Computed values

Within rev-vdW-DF2, the reaction SiBrN(CH3)2* → SiN(CH3)2* + Br* on Si/Ti-terminated C54-TiSi2(131) (axes a < b < c) (remark: an earlier saddle may be higher) is found to have a Si-Br distance in the transition state (breaking bond) of 3.64 Å, a magnitude of the transition state's imaginary frequency (rigid slab) of 38 cm-1, a net Bader charge on the adsorbate in the transition state of -0.53 e and a zero-point correction to the forward barrier of -0.02 eV.